{"formula": "Ti4Nb3VN8", "sg": "Cm, monoclinic", "case": "substitutional Zr on the Ti site (site 3 of 4), 1 of 12 replaced", "xc": "DFT-r2SCAN", "DOS near EF (about ±0.4 eV) [states/eV per atom]": 0.422}
{"formula": "In3GaS4Te2", "sg": "Cm, monoclinic", "case": "neutral vacancy on the In sublattice (site 3 of 3), supercell size: 30 atoms", "xc": "mBEEF", "remark": "doubtful: a missing or small moment may come from starting with too little spin, or none", "DOS near EF (about ±0.4 eV) [states/eV per atom]": 0.157}